Computed values

Crystal, Space group, System, Theory, Remark, Result
gaseous MoCpCl(CO)3⁺, -, "doublet, cation of: tricarbonylchloro(cyclopentadienyl)molybdenum", ωB97X-D3(BJ), -, Mo partial atomic charge (Hirshfeld) 0.46 e; net Hirshfeld charge on the C₅H₅ ligand 0.35 e; Cl partial atomic charge (Hirshfeld) -0.20 e; lowest net charge of one carbonyl ligand from Hirshfeld population analysis 0.09 e; Hirshfeld charge of the most positive CO ligand 0.15 e; Hirshfeld N_α − N_β for the Mo atom 0.64
diamond-cubic Ge, #227, "nitrogen–vacancy complex (N_Ge–V_Ge), total magnetization (μB): 1 for q = 0, 0 for q = -1", DD-r2SCAN, the spin is unsure; a lower electronic state was found; depends on the cell's size; such values missed their lab check, "lattice relaxation energy in charge state 0, starting from the relaxed structure of charge state -1 0.08 eV; HR factor, q = 0, starting at the q = -1 geometry 7.7; 1D effective phonon energy ħΩ, charge 0, 0/-1 CCD 11 meV; lattice relaxation energy in charge state -1, starting from the relaxed structure of charge state 0 0.12 eV; HR factor, q = -1, starting at the q = 0 geometry 9.6; 1D effective phonon energy ħΩ, charge -1, 0/-1 CCD 12 meV"
bulk crystalline CuCl2, C2/m, etch reaction CuCl2(s) + NH3(g) → CuCl2(NH3)(g), rev-vdW-DF2//r2SCAN+rVV10, only r2SCAN+rVV10 has a lab check's verdict, overall energy of reaction per atom etched 0.50 eV
CaTiO3 perovskite (2 Sc_Ti + 1 O vacancy per 8 f.u.), -, "lowest-energy configuration found, zero stress, space group P1, pseudocubic axes with a ≤ b ≤ c", PBEsol, not checked against measurements; includes local shifts around the defects, mean polar displacement Δ_Ti along a 0.052 angstrom; mean polar off-centring of titanium along the b axis 0.028 angstrom; average polar displacement of Ti along c 0.060 angstrom
amorphous SiO2 with 4.1 OH per nm², -, "tetrakis(dimethylamido)hafnium adsorbed on a full inhibitor layer of trimethoxy(phenyl)silane (bound by SiPh(OMe)3 + H* → SiC8H11O2* + CH4O; 2.1 per nm²), less one molecule per cell,, 1.45 nm² cell, gas at 10 Pa", transition-state theory on optB88-vdW//r2SCAN+rVV10, not checked against measurements; one patch of a glass that a learned potential made; the reference layer relaxed to a lower form; the slab has a lower form; with estimated vibrations, "log10 of the equilibrium site occupancy (fraction of sites) by the intact molecule at 250 °C, neglecting reactions -3.0"
gaseous Se(vinyl), -, name: vinylselenium, binary-encounter-Bethe (BEB) theory on Hartree-Fock orbitals with an ωB97M-V threshold, not checked against measurements, 70 eV total electron ionisation (EI) cross-section 8.87 Å²; 100 eV total electron ionisation (EI) cross-section 8.38 Å²; 200 eV total electron ionisation (EI) cross-section 6.37 Å²; 500 eV total electron ionisation (EI) cross-section 3.62 Å²; 1000 eV total electron ionisation (EI) cross-section 2.16 Å²
atomic Si adsorbed on Si-terminated C54-TiSi2(111) precovered with 8.8 Si per nm², -, 1.36 nm² of surface per periodic cell, optB88-vdW//rev-vdW-DF2, the same calculation in rev-vdW-DF2 missed its lab check on clean surfaces, formation energy relative to SiH4(g) and H2(g) 0.58 eV
"wurtzite ZnO (11-20) slab model (space group P63mc, 10 cation layers, no substrate)", -, clean film held at -2% biaxial lattice strain, r2SCAN+rVV10, not checked against measurements; the k-mesh can miss a band edge, "electron affinity from the bulk CBM, averaged over both surfaces 4.97 eV"
H/Si(110) (H-capped everywhere but the reacting site), -, "band of the bend of SiH bonded to three Si (4 modes per cell) at the reacting site before the step SiH2Cl2(g) → SiH2Cl* + Cl* (at two bonded surface atoms (bare Ge and bare Ge)), cell covering 1.3 square nanometres", r2SCAN+rVV10, "not checked against measurements; this method's intensities are noisy on Si and Ge, and weak ones by twofold or more", absolute IR intensity A per cell (E-field perpendicular to the surface) 1.7 km/mol
the gas-phase reaction NH2I → NH2 + I, -, -, CCSD(T)//PBE0-D3(BJ), not checked against measurements, bond dissociation energy at 298 K (as an enthalpy) 178.7 kJ/mol
wurtzite GaN, P63mc, "interstitial Rh, net spin 2 μB at charge +1 and 1 μB at charge 0", HSE06, "one vibration describes it poorly; such barriers missed their lab check, and real ones can be far lower", "classical e⁻ capture barrier (CCD curve crossing, q_initial = +1) 0.20 eV"
cubic Al, #225, "uniaxial deformation normal to the (100) planes, Poisson effect suppressed", r2SCAN, -, initial uniaxial-strain modulus 144 GPa
3L-WS2 in the AbA/BcB/CaC configuration, -, "bottom-up stacking notation, uppercase anions", r2SCAN+rVV10, -, out-of-plane distance between the interfacial atomic planes of layers 1 and 2 from the bottom 3.130 angstrom; out-of-plane distance between the interfacial atomic planes of layers 2 and 3 from the bottom 3.130 angstrom
gaseous MoMe(CO)2⁺, -, "triplet, cation of: dicarbonyl(methyl)molybdenum", B2GP-PLYP-D3(BJ)//ωB97X-D3(BJ), "the singlet is spin-contaminated, so the true gap is probably about twice this", singlet energy relative to the triplet (without ZPE) 0.29 eV
4H-SiC, -, "hafnium substituting for carbon (Hf_C), polytype 4H, h site of the C sublattice, uncharged, Hf relaxed off-center like a vacancy-adjacent interstitial, mean over directions", PBEsol (partly with r2SCAN force constants) + T-matrix and Boltzmann transport, "the same calculation in r2SCAN missed its lab check; from a small supercell, whose images affect the defect strongly; rough, as it relaxed to another structure than r2SCAN's; that move may be an artifact of one k-point; rough, as its distortion may be an artifact of one k-point", phonon thermal conductivity at 300 K and a defect density of 1 × 10¹⁷ cm⁻³ 417 W/(m K); phonon thermal conductivity at 300 K and a defect density of 1 × 10¹⁸ cm⁻³ 367 W/(m K); phonon thermal conductivity at 300 K and a defect density of 1 × 10¹⁹ cm⁻³ 221 W/(m K); phononic thermal conductivity at 300 K with 1 × 10²⁰ defects per cubic centimeter 77.0 W/(m K)
rhombohedral ZnInGaO4, #160, "potassium interstitial defect (K_i), atoms exchanged with reservoirs of the pure elements", r2SCAN with HSE06 band edges, a lower state may be missing; not checked against measurements, defect formation enthalpy with the Fermi energy at midgap 1.79 eV; defect charge state q (E_F at midgap) 1 e